* HgZn3S4 (space group No. 156), (11-20) facet, d_slab = 9.6 Å: PBEsol surface formation energy 0.36 J/m^2
* Ga2Al2As3Sb (space group No. 35), S substitutional on As (site 1 of 2), 1 out of 12: r²SCAN lattice constant a 8.145 Å, cell parameter along the b axis 8.302 Å, c lattice constant 5.769 Å, average distance from the dopant site to its 4 nearest neighbors 2.497 Å, relative change in volume per atom 0.148 %
* Sr2UCu2S5 (space group C2/m): HSE06 calculated energy gap 1.51 eV
* CuAgIn4As2Te4 (space group No. 21): PET-OMat-S+D3(BJ) (machine-learned potential) incompressibility 49 GPa
* Zr5NiSb3 (space group No. 193), Ta substitutional on Zr (8-fold site), 1 out of 20: PBEsol ΔE_sub 1.22 eV
* SrCaRuCuZn6 (space group No. 8): MS-B86bl (remark: doubtful: it includes the strain energy of another functional's geometry) energy of mixing ΔE_mix (reference states: Sr2RuCuZn6 and Ca2RuCuZn6, both in space group C2/m) 0.875 meV/atom
* RuAl2 (space group No. 139), Sb substitutional on Ru, 1 out of 9: HSE06 (remark: doubtful: it includes the strain energy of another functional's geometry) ΔE_sub 6.70 eV
* HfTiN2 (space group No. 166), (11-20) facet, d_slab = 6.2 Å: PET-OMAD-S (machine-learned potential) surface formation energy 2.91 J/m^2
* Ga6N3PAs2 (space group No. 157): HSE06 calculated energy gap 0.00 eV
* Ni2CuAl (space group Pmmm), (110) surface, 8.2 Å film: HSE12s work function Φ 4.80 eV
* BaRhPtIn2 (space group No. 129), (100) facet, d_slab = 9.3 Å: HISS+SOC (remark: doubtful: it includes the strain energy of another functional's geometry) surface formation energy 0.90 J/m^2
* Sr3Pd4Sb4 (space group No. 47), neutral native Sr interstitial, 33-atom simulation cell: HSE12 density of electronic states g(E) within roughly 0.4 eV on either side of the Fermi level 0.208 states/eV per atom
* BaSr2AlO (space group No. 123): r²SCAN ΔEf -1.23 eV per atom
* ScPdCu (space group No. 63), (100) facet, d_slab = 8.5 Å: r2SCAN+D3(BJ)-ATM surface formation energy 1.76 J/m^2
* RbHgF2Br (space group P21/m): HSE06 calculated lowest direct band-gap energy E_dir 3.737 eV
* Ag5Cu4 (space group No. 69): PET-MAD-S 1.6 (machine-learned potential) (remark: without LO-TO splitting) top zone-centre optical mode 229 cm-1